reaction Al(C2H5)2(EtCp)* → Al(C2H5)(EtCp)* + C2H5* on Al-terminated Ni2Al3(10-11) / rev-vdW-DF2 / Al-C distance in the transition state (breaking bond): 3.59 Å / magnitude of the transition state's imaginary frequency (rigid slab): 26 cm-1 / net Bader charge on the adsorbate in the transition state: -2.34 e / zero-point correction to the forward barrier: -0.07 eV